DFT results

Within ωB97M-V without VV10//ωB97X-D3(BJ), gaseous GaH(NH2)2 (name: diamidohydridogallium) is found to have a total dipole moment of 0.61 D.
gaseous ScCl3(CO) (name: carbonyltrichloroscandium) was studied in ωB97M-V without VV10//ωB97X-D3(BJ), where its total dipole moment equals 2.41 D.
gaseous SnCl3(StBu) (name: (tert-butanethiolato)trichlorotin) was studied in ωB97M-V without VV10//ωB97X-D3(BJ), where its total dipole moment equals 3.89 D.
gaseous MoHF (name: fluorohydridomolybdenum) was studied in ωB97M-V without VV10//ωB97X-D3(BJ), where its total dipole moment equals 3.04 D.
gaseous [GaMe2(vinyl)]2 was studied in PBE0-D3(BJ), where its total dipole moment equals 0.22 D, its HOMO level equals -7.39 eV, its theoretical ΔE_HOMO-LUMO equals 6.17 eV, its E_ZPVE equals 600.6 kJ mol⁻¹, its entropy at 298 K and standard pressure equals 562 J/(mol K) and its harmonic vibrational frequency of the most intense IR band equals 310 1/cm.
Within ωB97M-V without VV10//ωB97X-D3(BJ), gaseous BH2(OtBu) (name: (tert-butoxy)borane) is found to have a total dipole moment of 1.96 D.
Within ωB97M-V without VV10//ωB97X-D3(BJ), gaseous ScBr3 (name: scandium tribromide) is found to have a total dipole moment of 0.01 D.
Within ωB97M-V without VV10//ωB97X-D3(BJ), gaseous NbO(OH) (name: hydroxooxoniobium) is found to have a total dipole moment of 2.73 D.
gaseous Ru(iPr-amd)3 (iPr-amd: N,N'-diisopropylacetamidinato) was studied in PBE0-D3(BJ), where its total dipole moment equals 0.05 D, its HOMO level equals -4.80 eV, its theoretical ΔE_HOMO-LUMO equals 3.46 eV, its E_ZPVE equals 1931.6 kJ mol⁻¹, its entropy at 298 K and standard pressure equals 955 J/(mol K) and its harmonic vibrational frequency of the most intense IR band equals 1585 1/cm.
Within PBE0-D3(BJ), gaseous PMe2Ph is found to have a total dipole moment of 1.27 D, a HOMO level of -6.23 eV, a theoretical ΔE_HOMO-LUMO of 5.72 eV, an E_ZPVE of 438.3 kJ mol⁻¹, an entropy at 298 K and standard pressure of 400 J/(mol K) and a harmonic vibrational frequency of the most intense IR band of 718 1/cm.
a free pair of neutral argon and silver atoms (μ < 0 if Ag is δ−, lowest-energy electronic solution found) was studied in scalar-relativistic r2SCAN, where its net electric dipole at a pair distance of 1.2 Å equals -1.03 D, its net electric dipole at a pair distance of 1.3 Å equals -1.46 D, its net electric dipole at a pair distance of 1.4 Å equals -1.86 D, its net electric dipole at a pair distance of 1.5 Å equals -2.22 D, its net electric dipole at a pair distance of 1.6 Å equals -2.50 D and its net electric dipole at a pair distance of 1.8 Å equals -2.80 D.
a free pair of neutral zirconium and antimony atoms (μ < 0 if Sb is δ−, lowest-energy electronic solution found) was studied in scalar-relativistic r2SCAN, where its net electric dipole at a pair distance of 0.35 Å equals -3.03 D, its net electric dipole at a pair distance of 0.4 Å equals 0.83 D, its net electric dipole at a pair distance of 0.45 Å equals -0.96 D, its net electric dipole at a pair distance of 0.5 Å equals -3.78 D, its net electric dipole at a pair distance of 0.6 Å equals -4.09 D and its net electric dipole at a pair distance of 0.7 Å equals -4.42 D.
Within scalar-relativistic r2SCAN, a free pair of neutral lanthanum and mercury atoms (μ < 0 if Hg is δ−, lowest-energy electronic solution found) is found to have a net electric dipole at a pair distance of 0.9 Å of 0.96 D, a net electric dipole at a pair distance of 1 Å of -1.38 D, a net electric dipole at a pair distance of 1.1 Å of -3.07 D, a net electric dipole at a pair distance of 1.2 Å of -4.66 D, a net electric dipole at a pair distance of 1.3 Å of -5.85 D and a net electric dipole at a pair distance of 1.4 Å of -6.68 D.
Within PBE0-D3(BJ), gaseous Sc(hmds)3 (hmds: bis(trimethylsilyl)amido) is found to have a total dipole moment of 2.53 D, a HOMO level of -6.55 eV, a theoretical ΔE_HOMO-LUMO of 5.71 eV, an E_ZPVE of 1803.7 kJ mol⁻¹, an entropy at 298 K and standard pressure of 1121 J/(mol K) and a harmonic vibrational frequency of the most intense IR band of 990 1/cm.
Within scalar-relativistic r2SCAN, a free pair of neutral aluminum and rubidium atoms (μ < 0 if Rb is δ−, lowest-energy electronic solution found) is found to have a net electric dipole at a pair distance of 0.5 Å of 2.39 D, a net electric dipole at a pair distance of 0.6 Å of 3.33 D, a net electric dipole at a pair distance of 0.7 Å of 3.66 D, a net electric dipole at a pair distance of 0.8 Å of 3.69 D, a net electric dipole at a pair distance of 0.9 Å of 5.09 D and a net electric dipole at a pair distance of 1 Å of 5.87 D.
gaseous Si(NMe2)3(NEt2) was studied in PBE0-D3(BJ), where its total dipole moment equals 0.12 D, its HOMO level equals -5.83 eV, its theoretical ΔE_HOMO-LUMO equals 5.58 eV, its E_ZPVE equals 1022.6 kJ mol⁻¹, its entropy at 298 K and standard pressure equals 619 J/(mol K) and its harmonic vibrational frequency of the most intense IR band equals 2971 1/cm.
Within PBE0-D3(BJ), gaseous [InH2Br]2 is found to have a total dipole moment of 0.03 D, a HOMO level of -8.05 eV, a theoretical ΔE_HOMO-LUMO of 6.69 eV, an E_ZPVE of 71.4 kJ mol⁻¹, an entropy at 298 K and standard pressure of 419 J/(mol K) and a harmonic vibrational frequency of the most intense IR band of 556 1/cm.
gaseous WO(C2H5)F3 was studied in ωB97X-D3(BJ), where its permanent dipole moment equals 2.52 D.
Within ωB97M-V without VV10//ωB97X-D3(BJ), gaseous GaMe(vinyl) (name: methyl(vinyl)gallium) is found to have a total dipole moment of 0.51 D.
Within ωB97X-D3(BJ), gaseous NiH(EtCp) is found to have a permanent dipole moment of 1.80 D.
Within rev-vdW-DF2, gaseous Ga2(C8H18As)2(Et)4 (C8H18As has SMILES CC(C)(C)[As-]C(C)(C)C) (from the crystal with space group P2/c, 2 formula units per primitive cell, hypothetical packing copied from the In analogue) is found to have a total dipole moment of 0.15 D, a lowest harmonic wavenumber of 33 1/cm, a Ga-C bond length (avg.) of 2.015 angstrom and a Ga-As bond length (avg.) of 2.571 angstrom.
a free pair of neutral rhodium and xenon atoms (μ < 0 if Xe is δ−, lowest-energy electronic solution found) was studied in scalar-relativistic r2SCAN, where its net electric dipole at a pair distance of 0.8 Å equals 2.33 D, its net electric dipole at a pair distance of 0.9 Å equals -3.44 D, its net electric dipole at a pair distance of 1 Å equals 1.79 D, its net electric dipole at a pair distance of 1.1 Å equals 1.15 D, its net electric dipole at a pair distance of 1.2 Å equals 0.13 D and its net electric dipole at a pair distance of 1.3 Å equals -0.39 D.
Within rev-vdW-DF2, gaseous Pt(C9H5F5NO)2 (C9H5F5NO has SMILES [O-]C(=Cc1ccccn1)C(F)(F)C(F)(F)F) (from the crystal with space group P21/c, 2 formula units per primitive cell, hypothetical packing copied from the Pd analogue) is found to have a total dipole moment of 1.26 D, a Pt-O bond length (avg.) of 1.996 angstrom and a Pt-N bond length (avg.) of 2.043 angstrom.
Within ωB97M-V without VV10//ωB97X-D3(BJ), gaseous TeH (name: tellurium monohydride) is found to have a total dipole moment of 0.13 D.